Simulation summary

According to hybrid DFT (HSE06), GaInK2H4 (space group Amm2) has a density of 2.720 g/cm³, a lattice constant a of 4.758 Å, a lattice constant b of 5.522 Å, a lattice constant c of 12.39 Å and a mean distance from In to its 2 nearest neighbours of 1.834 Å.
At the DFT (r2SCAN) level, InAl3As3Bi (space group P3m1) shows a density of 4.949 g/cm³, a mean distance to the nearest neighbour of 2.524 Å, a lattice constant a of 4.195 Å, a lattice constant c of 13.86 Å and a mean distance from the Bi site to its 4 nearest neighbours of 2.674 Å.